Computed values

| Crystal | Space group | System | Method | Remark | Result |
|---|---|---|---|---|---|
| wurtzite-type Al0.67Sc0.33N containing 2.08 at.% substitutional phosphorus on an anion basis | - | zero pressure, single Al32Sc16PN47 SQS realization, uniform (no nucleation or domain walls) switching through the layered hexagonal structure | DFT (LDA) | not checked against measurements | barrier height for polarization switching 75.5 meV per formula unit; total energy change on polarization reversal with the dopant configuration frozen 11.2 meV per formula unit; ferroelectric polarization Ps along c, half of the total reversal 2P_s 105.4 μC/cm² |
| cubic gallium phosphide | - | O–H defect pair (O_P–H_i), charge +1, spin 1/2, about Cs symmetry, nucleus: P with 4 Ga at 2.35 to 2.36 Å, 5.82 Å from the atom with the most spin, mean of 2 alike | DD-PBE0 on HSE06 geometries | this charge is never the stable one; the isotropic part lacks core polarization | isotropic hfcc a(³¹P) 35.8 MHz; ³¹P dipolar HFC A_dip (A∥ = A_iso + 2A_dip) 5.78 MHz |
| prereaction complex for gas-phase formation of WO(NH2)4 and HCl from WO(NH2)3Cl and NH3 by protonolysis | - | multiplicity = 1 | ωB97X-D3(BJ) | - | separation of the hydrogen and chlorine atoms between which the reaction forms a bond 2.88 Å; H-Cl MBO (bond formed on reaction) 0.00 |
| decomposition of surface-bound CH3CH2OH to surface-bound CH3CH2O and H on Ir(111) with 2.9 coadsorbed CH2CHCH2 per nm² | - | periodic surface cell of 1.03 square nanometres | optB88-vdW//rev-vdW-DF2 | not checked against measurements; the layer rearranges into a higher form than its reference, and a lower one may exist | energy of reaction with all species adsorbed separately 0.07 eV |
| a free-standing (-111) film of 6 cation layers cut from monoclinic (P21/c) Hf0.5Zr0.5O2 | - | Hf and Zr in alternate planes, 2×1 cell, bare, doped with 2 Y for Hf and 1 O vacancy per 88 Å² cell, dopants in the outermost cation layer | one-shot HSE06 on r2SCAN+rVV10 orbitals and geometries | not checked against measurements; the k-mesh can miss a band edge | depth of the valence band maximum below the vacuum level of the face near the dopants 7.05 eV; ionisation potential of the surface furthest from the dopants 7.59 eV; χ (dopant-side surface) 1.90 eV; EEA at the face opposite the dopant side 2.44 eV; computed band gap (counting any surface states) 5.15 eV |
| interstitial O2 in a-InGaZnO with In:Ga:Zn = 3:1:1 | - | void-adjacent site where it sits as triplet O2 in charge state 0, neither O bonded to a metal, EF at the CBM, relative to O2 gas | HSE06 (relaxed in HSE06) | a learned potential made the glass; not checked against measurements, and a related check on crystals missed; without dispersion; one site in one model; includes a lasting rearrangement of the glass | ΔEf (charge -2) 0.09 eV |
| the aqueous oxidation of the Si-Ge bond of Si(GeH3)(OH)2-GeH3 (a cluster model of SiGe) by H2O2 | - | 1 further explicit water, etchant at 1 mol/L, an alternative to the lowest path found, one-step oxidation | ωB97M-V/C-PCM//B3LYP-D4 | this method missed its lab check; ωB97M-V's barriers for Ge and SiGe are far above those from measured etch rates | ΔG‡ at 25 °C (maximum rise in G from the reactants or any prior minimum) 118.9 kJ mol⁻¹ |
| Rh | Fm-3m | cleavage through a sheet of interstitial H in the (111) plane, 31.98 H per nm² or 2 per primitive cell of the plane, neutral cell, cut between atomic planes 2.19 Å apart | PBEsol on rescaled r2SCAN geometries | the guests' form in the crystal is probably only metastable | E_seg per H atom (bulk → relaxed cleavage surface, negative values weaken cohesion) -0.72 eV; relative change in relaxed cleavage energy compared with the pristine crystal -76.3 % |
| oxygen vacancy with incorporated hydrogen near the interface between amorphous HfO2 and the amorphous SiO2 beneath it | - | distance from interface 1 into the amorphous HfO2: 2.7 Å | DFT-r2SCAN | one site in one model; not checked against measurements | energy gain on capture of a free H atom (positive if bound) without change of the charge state +1 3.63 eV; energy gain on capture of a free H atom (positive if bound) without change of the charge state 0 2.99 eV |
| Ge(100)-(2×1) fully covered by OH–Ge–Ge–H dimers, all oriented the same way within the row | - | etch step (*Ge)2(*GeH)Ge(OH) + HF(g) + H2O(g) → (*Ge)(*GeH)GeF(OH) + *GeH + H2O(g) (HF breaking the Ge-Ge back bond, with H2O as the proton's relay), the Ge whose 2.44 Å bond is severed, initially bonded to O (1.80 Å) and Ge (2.44, 2.45, 2.52 Å), simulation cell of 1.28 nm² | HSE06-D3(BJ)//r2SCAN+rVV10 with a ωB97M-V cluster correction | not checked against measurements | energy change on co-adsorbing the two unreacted molecules (negative means bound) -1.45 eV; ΣE(isolated products) − ΣE(isolated reactants) -0.04 eV; ΔE (separated reactants → adsorbed products) -0.61 eV; desorption energy E_des of the volatile product 0.57 eV |
| amorphous In-Ga mixed oxide with a molar In-to-Ga ratio of 1:1 | - | O atom (neighbours Ga at 1.82 Å (which has 4 O), Ga at 1.84 Å (4 O), In at 2.24 Å (6 O); 1.98 Å from the defect) at an O vacancy (charge +2; the missing O was bonded to 1 In and 2 Ga; nearest metals Ga at 2.2 Å, Ga at 2.3 Å, In at 2.5 Å, Ga at 2.8 Å and Ga at 3.6 Å) | HSE06 on r2SCAN geometries | such values missed their lab check; a learned potential made the glass; the sign means little, as η is near 1 | C_Q(¹⁷O) 4.88 MHz; electric-field-gradient (EFG) asymmetry η 0.97 |
| HfO2 on InGaZn4O7 (both amorphous) | - | O atom (bonded to 1 H at 0.98 Å, 1 Ga at 1.99 Å and 1 In at 2.18 Å; bonded to the added H; 5.4 Å into the amorphous InGaZn4O7 from the interface) at Si on Zn's site with added H (charge +3; 3.7 Å into the amorphous InGaZn4O7 from the interface) in a stack | HSE06 ΔSCF | atoms' shifts narrowly missed their lab check; one small model of the interface; includes a wider rearrangement of the stack | O 1s binding energy shift relative to the average inside the defect-free amorphous InGaZn4O7 2.16 eV |